Simulation summary

According to DFT-r2SCAN, Rh3IrSn4 [Pm] has a 4d-projected electron count per Rh site in the occupied bands of 8.5, a normalized first moment of the occupied Rh 4d projected density of states about E_F of -2.36 eV, a 5d-projected electron count per Ir site in the occupied bands of 8.2, a normalized first moment of the occupied Ir 5d projected density of states about E_F of -2.55 eV, a 5s-projected electron count per Sn site in the occupied bands of 1.4 and a normalized first moment of the occupied Sn 5s projected density of states about E_F of -7.66 eV.